Calculated properties

Compound	Space group	System	Method	Result
AgMg2GaS4	I-42m	Si on Ga's site, in the growth that favours it most	r²SCAN with HSE06 band edges	formation energy (EF = Eg/2) 0.65 eV
gamma-GaSe	-	Cl substituting for Se, 3a site at x = 0, y = 0, z = 0.48, growth conditions giving the lowest defect formation energy	r²SCAN+rVV10 with HSE06 band edges	formation energy (EF = Eg/2) 1.18 eV
Sr2MgWO6(001) surface	I4/m	terminated by MgWO4 over Sr2O2, from the bulk band edges	r2SCAN	E_vac − E_CBM 2.91 eV
CrF4(310) surface	C2/c	terminated by F over a half layer of F, F, a half layer of F, F, F, Cr2F, 2 F, a half layer of F, F, 2 Cr, 3 F, a half layer of F and F	r²SCAN+U+rVV10	γ_surf 0.16 J m⁻²
monoclinic LaNbO4	-	Mg substituting for La	HSE06	charge-state transition level (+3/+2) referenced to the VBM 0.44 eV; charge-state transition level (+3/+2) under the CBM 4.92 eV
CaCrP2O7(100) surface	P-1	terminated by O over O, O and Ca	r²SCAN+U	γ_surf 0.63 J m⁻²
Mg0.625Ag0.375Te	P63mc	chemically disordered alloy	r²SCAN+rVV10	mean first-shell distance R for Mg–Te pairs 2.78 Å; mean first-shell distance R for Ag–Te pairs 2.74 Å
V4S9Br4	P4/nmm	-	r²SCAN+rVV10	interlayer distance in the bulk crystal 7.02 Å; shortest distance between atoms in adjacent layers 3.65 Å
CaCoN(100) surface	P42/mmc	terminated by Co2N over Ca2N and, on the other side, terminated by Ca2N over Co2N	r2SCAN	average surface energy 1.51 J m⁻²; mean direction-averaged surface stress (tensile positive) 1.4 N/m
ScTiSbO6	P-31c	Nb substituting for Ti	r²SCAN with HSE06 band edges	ZPL for capture of a valence-band hole (initial charge state 0) 3.68 eV; Franck–Condon relaxation energy on hole trapping by the 0 charge state 0.82 eV; average phonon energy ⟨ħω⟩ for hole trapping at a defect of charge 0 77 meV; lower bound to the Huang-Rhys S factor for hole capture at a centre in charge state 0 10.7; classical activation barrier to radiationless hole capture at a centre of charge 0 2.47 eV; Eem (radiative h⁺ capture, initial charge 0) 2.85 eV
Si0.967Nb0.033C	F-43m	chemically disordered alloy	r2SCAN	mean first-shell distance R for Si–C pairs 1.89 Å; mean first-shell distance R for Nb–C pairs 2.05 Å
ScAs3S6(001) surface	P21/m	terminated by S (out of AsS2) over AsS (out of AsS2) and As, from the bulk band edges	r²SCAN+rVV10	E_vac − E_CBM 4.87 eV